Within scalar-relativistic r2SCAN, a two-atom system of uncharged S and Ca in free space (state: lowest found, energy reference: free atoms) (remark: not checked against measurements) is found to have an interaction energy (1.6 Å apart) of 4.805 eV, an interaction energy (1.8 Å apart) of -0.636 eV and an interaction energy (2 Å apart) of -3.179 eV. Within r2SCAN+rVV10, SiF4 adsorbed on the clean α-Al2O3(0001) surface (molecular adsorbate, areal density 0.73 nm⁻²) (remark: partly dissociated, with a bond stretched by over 18%; a bond of the surface opens) is found to have a net Bader charge on the adsorbate of -0.10 e and a vacuum level shift on adsorption of 0.39 eV. An O atom (bonded to 3 In and 1 Zn; 3.77 Å from the defect) at an O vacancy holding one H (charge -1; as H on metal; the missing O was bonded to 4 In; nearest metals In at 1.9 Å, In at 2.1 Å, In at 2.3 Å, In at 2.6 Å and Zn at 3.1 Å) in amorphous In-Zn oxide (In:Zn = 1:1) was studied in DFT-r2SCAN (remark: not checked against measurements; a learned potential made the glass; it may ionize in a larger cell; metals trap two of the electrons, and in HSE06 such forms are almost never as stable as charge +1; without the cell's charged background, about 0.2 eV higher per unit of positive charge; with the core hole its sign may differ), where its initial-state O 1s binding-energy shift (relative to its element's mean in the defect-free film) equals -0.02 eV and its initial-state O 1s binding-energy shift (relative to the same atom without the defect) equals -0.08 eV. aqueous-phase Si–N bond scission via acidic hydrolysis with H3O⁺ at the Si(NH2)2-NH site of a Si(NH2)2NH(SiH2NH)2 ring cluster representing silicon nitride (3 additional explicit water molecules, 1 M etchant, associative mechanism) was studied in r2SCAN-D4/SMD//B3LYP-D4 (remark: this method missed its lab check; in ωB97M-V/SMD it lies below a neighboring minimum, so is no barrier from that side), where its Gibbs energy of the fourth transition state relative to the separated reactants (H transfer, 25 °C) equals -10.3 kJ/mol and its Gibbs energy of the fifth transition state relative to the separated reactants (H transfer, 25 °C) equals -7.7 kJ/mol. the gas-phase oxidative addition Ru(C2H5)Cp(CO) + Si2H6 → Ru(C2H5)(SiH3)2Cp(CO) was studied in PBE0-D3(BJ)//ωB97X-D3(BJ) (remark: the same calculation in ωB97M-V missed its lab check on activation energies), where its activation enthalpy at 298 K (from separated reactants, singlet path) equals 38.1 kJ/mol. ordinary Zn–O bond in the vicinity of the interface of amorphous SiO2 on amorphous InGaZnO4 (0.6 Å into the amorphous SiO2 from interface 1, total charge 0, reaction: among the atoms of Zn-O + NH3, a step that breaks In-O, In-O, Zn-O, Zn-O, Zn-O, Si-N and N-H and forms In-O, Zn-N, Zn-O, Zn-N and O-H) was studied in RPBE (remark: one path at one site in one model; may include a change elsewhere in the stack; not checked against measurements), where its energy of the initial state relative to the neutral site alone and NH3 in the gas equals -0.08 eV and its energy of the final state relative to the neutral site alone and NH3 in the gas equals 2.64 eV. Within DFT-HSE06, FeSi-type SbZr (geometry optimized at the r²SCAN level) is found to have a mean Fermi velocity of 6.46 ×10⁵ m/s. the reaction Ta((CH3)3CN)(N(CH3)2)3(g) + 6 Al(CH3CH(CH2)CH3)3(g) → Al3Ta(s) + 3 Al(CH3CH(CH2)CH3)2(N(CH3)2)(g) + (CH3)3CNH2(g) + 5 CH3CH(CH3)CH3(g) + 7 CH3C(CH2)CH3(g) was studied in ωB97M(2) with measured sublimation enthalpies and rev-vdW-DF2's formation energy of the solid (remark: the same calculation in ωB97M-V missed its lab check), where its reaction enthalpy at 298 K equals 0.15 eV. Within rev-vdW-DF2, CH2C on the (211) surface of rhodium is found to have a shortest bond from adsorbate C to surface Rh of 2.00 Å, a C-C bond length within the adsorbate of 1.44 Å and a longest C-H bond length within the adsorbate of 1.12 Å. the dissociation of adsorbed CHCHCHCCH into adsorbed CHCCH and C2H2 on the Si-terminated TaSi2(10-12) surface was studied in rev-vdW-DF2 (remark: this method missed its lab check), where its activation barrier from the adsorbed reactant equals 0.94 eV. the [Ir(OH)6]²⁻ dianion in the aqueous phase (octahedral structure, 2S + 1 = 2) was studied in ωB97M-V/SMD//B3LYP-D4 with no outer waters, where its intrinsic atomic orbital charge on Ir equals 1.68 e, its mean intrinsic atomic orbital charge per hydroxide ligand equals -0.61 e, its intrinsic atomic orbital charge on the most positive H equals 0.369 e and its spin population on Ir equals 0.78. Within ωB97M-V/SMD//B3LYP-D4 with no outer waters, the aqueous conversion of [Ru(HO2)2(H2O)4]²⁺ (octahedral, singlet, ligand bound by 2 O, protonated at O ×2) to [Ru(HO2)2(H2O)4]²⁺ (octahedral, triplet, ligand bound by 2 O, protonated at O ×2) (ligand, in any protonation state: peroxide) (remark: not checked against measurements) is found to have a standard Gibbs energy change at 25 °C of 16.7 kJ/mol. The silver interstitial in quartz (silica) (P3221, trigonal) (charge 0, spin 1/2, about C2 symmetry, nucleus: Si with 4 O at 1.63 to 1.71 Å and 1 Ag at 2.46 Å, 2.46 Å from the atom with the most spin) was studied in DD-PBE0 on HSE06 geometries (remark: this charge is never the stable one), where its net spin on the atom (in its Voronoi cell) equals 0.195 electrons. Sc on Mo's site in Mo (Im-3m) was studied in PBEsol + defect scattering theory, where its residual resistivity in the dilute limit equals 1.61 μΩ cm per at.%. Within LAK on r2SCAN geometries, a Zn atom (neighbours O at 1.89, 1.93 and 1.99 Å; nearest metal Ga at 2.91 Å; 2.24 Å from the defect) at an O vacancy (charge +1; the missing O was bonded to 2 In, 1 Ga and 1 Zn; nearest metals In at 2.0 Å, Zn at 2.2 Å, Ga at 2.3 Å, In at 2.8 Å and Zn at 3.2 Å) in amorphous InGaZnO4 (remark: a learned potential made the glass; it may ionize in a larger cell; this form is never the stable one in HSE06) is found to have a net s spin on the atom (in its PAW sphere) of 0.012 electrons, a net p spin on the atom (in its PAW sphere) of 0.020 electrons and a net d spin on the atom (in its PAW sphere) of 0.012 electrons. the gas-phase dissociative ionization e⁻ + GeMe3(NHtBu) → GeMe3⁺ + NHtBu + 2 e⁻ was studied in ωB97M-V//ωB97X-D3(BJ) (remark: not checked against measurements), where its thermochemical threshold energy at 0 K equals 9.77 eV.